According to r2SCAN+U, CsNpI4 in C2/c has a d_NN(Np–I) of 3.03 angstrom and a d_NN(Cs–I) of 3.78 angstrom.
According to r2SCAN+rVV10, trigonal BaMgCdBi₂ in P3m1 has a d_NN(Cd–Bi) of 2.97 angstrom, a d_NN(Mg–Bi) of 2.97 angstrom and a d_NN(Ba–Bi) of 3.53 angstrom.
According to r2SCAN+U+rVV10, monoclinic NaNiAl₃Cl₁₂ in P2₁/c has a d_NN(Al–Cl) of 2.12 angstrom, a d_NN(Ni–Cl) of 2.40 angstrom and a d_NN(Na–Cl) of 2.78 angstrom.
According to r2SCAN, rhombohedral SrMg(SO₄)₂ in R-3 has a d_NN(S–O) of 1.48 angstrom, a d_NN(Mg–O) of 2.08 angstrom and a d_NN(Sr–O) of 2.79 angstrom.
According to r2SCAN+rVV10, triclinic C₂H₁₂N₂O₁₆S₃U₂ in P1 has a d_NN(N–H) of 1.02 angstrom, a d_NN(H–C) of 1.08 angstrom, a d_NN(S–O) of 1.45 angstrom and a d_NN(U–O) of 1.76 angstrom.
According to r2SCAN, rhombohedral TlBi₂ScO₆ in R3 has a d_NN(Sc–O) of 2.07 angstrom, a d_NN(Tl–O) of 2.18 angstrom and a d_NN(Bi–O) of 2.25 angstrom.
According to r2SCAN, hexagonal Mg₁₀Ag₃Ga₃ in P-62m has a d_NN(Mg–Ga) of 2.77 angstrom, a d_NN(Mg–Mg) of 2.79 angstrom and a d_NN(Mg–Ag) of 2.80 angstrom.
At the r2SCAN level, monoclinic Ba₃Ga₈Sn₃ in C2/m shows a d_NN(Ga–Ga) of 2.71 angstrom, a d_NN(Ga–Sn) of 2.81 angstrom and a d_NN(Ba–Ga) of 3.32 angstrom.
According to r2SCAN+rVV10, NaLiPbBr4 in Imma has a d_NN(Li–Br) of 2.53 angstrom, a d_NN(Na–Br) of 2.93 angstrom and a d_NN(Pb–Br) of 3.00 angstrom.
According to r2SCAN, monoclinic NaAg₂PdCl₈ in P2/m has a d_NN(Pd–Cl) of 2.34 angstrom, a d_NN(Ag–Cl) of 2.52 angstrom and a d_NN(Na–Cl) of 2.66 angstrom.
At the r2SCAN level, orthorhombic Pr₂ZrS₅ in Pnma shows a d_NN(Zr–S) of 2.56 angstrom and a d_NN(Pr–S) of 2.92 angstrom.
At the r2SCAN level, rhombohedral La₃Fe₇Ga₂ in R-3m shows a d_NN(Fe–Fe) of 2.51 angstrom, a d_NN(Fe–Ga) of 2.54 angstrom, a d_NN(La–Fe) of 3.08 angstrom and a d_NN(La–Ga) of 3.09 angstrom.